Q: What does DFT (PBEsol) give for the (112̄0) surface of LaSrAsS (space group R3m) (film thickness 8.6 Å)?
A: The E_vac − E_VBM is 3.68 eV.

Q: What does r2SCAN+D3(BJ) give for the (101̄1) surface of quartz-type GeO₂ (film thickness 6.9 Å)?
A: The E_vac − E_VBM is 7.97 eV.

Task: estimate the HSE06@PBE result for a nanosheet of ZrHf₂Se₆ (space group C2/m) (number of layers: 2).
Answer: E_vac − E_VBM 5.98 eV

Q: What does DFT (PBEsol) give for the (010) surface of Zn₂HgSSe₂ (space group Cm) (film thickness 6.0 Å)?
A: The E_vac − E_VBM is 5.63 eV.

Task: estimate the HISS+SOC result for the (110) surface of Pb₂SSe (space group I4₁/amd) (film thickness 10.6 Å).
Answer: E_vac − E_VBM 4.88 eV

Task: estimate the hybrid DFT (HSE06) result for the (100) surface of HfBa₂Se₄ (space group I4/mmm) (film thickness 5.1 Å).
Answer: E_vac − E_VBM 5.23 eV

Q: What does hybrid DFT (HSE06) give for the (100) surface of SnFr₂I₄ (space group I4/mmm) (film thickness 9.2 Å)?
A: The E_vac − E_VBM is 5.01 eV.

Task: estimate the hybrid DFT (HSE06) result for the (11-20) surface of NaLi4NBr2 (space group R-3m) (5.7 Å film).
Answer: E_vac − E_VBM 4.00 eV

Task: estimate the HSE06+D3 result for a nanosheet of CdLiI₃ (space group C2/m) (number of layers: 1).
Answer: E_vac − E_VBM 7.18 eV

Q: What does DFT (r2SCAN) give for the (0001) surface of AmCl₃ (space group P6₃/m) (film thickness 8.2 Å)?
A: The E_vac − E_VBM is 6.26 eV.

Q: What does HSEsol give for the (010) surface of HgCd₂S₂Se (space group Imm2) (film thickness 6.3 Å)?
A: The E_vac − E_VBM is 6.10 eV.

Q: What does HISS give for the (010) surface of Cu2CdSiS3Se (space group Cm) (11.6 Å film)?
A: The E_vac − E_VBM is 6.81 eV.

Q: What does rVV10 give for a nanosheet of CuTlS (space group P4/nmm) (number of layers: 2)?
A: The E_vac − E_VBM is 3.27 eV.

Task: estimate the DFT (LDA) result for the (100) surface of tetragonal double perovskite WZnSr₂O₆ (film thickness 8.3 Å).
Answer: E_vac − E_VBM 5.34 eV

Task: estimate the hybrid DFT (HSE06) result for a (001) thin film of TlCO₂H (~9 Å thick, outermost O replaced by S).
Answer: E_vac − E_VBM 6.51 eV

Q: What does PBEsol+D3(BJ) give for the (110) surface of Si₄C₃Ge (space group Pmc2₁) (film thickness 8.6 Å)?
A: The E_vac − E_VBM is 5.26 eV.

Q: What does HSE06@PBE give for a nanosheet of MoSeTe (space group P6₃mc) (number of layers: 2) (remark: doubtful)?
A: The E_vac − E_VBM is 4.30 eV.

Q: What does rev-vdW-DF2 give for a nanosheet of BiTeCl (space group P6₃mc) (number of layers: 1) (remark: doubtful)?
A: The E_vac − E_VBM is 6.01 eV.

Q: What does DFT (r2SCAN) give for the (010) surface of Ga₃InP₂As₂ (space group Cm) (film thickness 10.0 Å)?
A: The E_vac − E_VBM is 5.33 eV.

Q: What does hybrid DFT (HSE06) give for the (101̄0) surface of BiPbK (space group P6₃mc) (film thickness 4.0 Å)?
A: The E_vac − E_VBM is 4.30 eV.

Task: estimate the DFT (r2SCAN) result for a nanosheet of SnMnS₄.
Answer: E_vac − E_VBM 6.64 eV

Q: What does DFT (PBEsol) give for a phosphorus dopant on a sulfur site (site 1 of 3) in a sheet of AlInS₃ (1 out of 24) (remark: doubtful)?
A: The E_vac − E_VBM is 6.40 eV.

Task: estimate the DFT (LDA) result for the (11-20) surface of Ga3Al2P4Sb (space group R3m) (5.9 Å film).
Answer: E_vac − E_VBM 5.28 eV

Task: estimate the HSE06+D3 result for a nanosheet of Pt₂Hf₃Se₁₀ (space group C2/m) (number of layers: 2).
Answer: E_vac − E_VBM 5.80 eV